Compound  Space group  Functional  Result
NH2TeF5  P21  hybrid DFT (HSE06)  calculated least direct gap 4.80 eV; calculated band gap with spin-orbit coupling 4.64 eV; calculated least direct gap with spin-orbit coupling 4.81 eV
PtZn₅  P-62m  DFT (r2SCAN)  colour CIELAB (L*) 79; colour CIELAB (a*) 4; colour CIELAB (b*) -4; colour CIELAB (C*) 5